DFT results

Within hybrid DFT (HSE06), Sc2SiO5 (Pnnm) is found to have a theoretical direct band gap of 6.52 eV. Within r2SCAN+U, NbO₅W (Pnma) is found to have a theoretical direct band gap of 1.38 eV.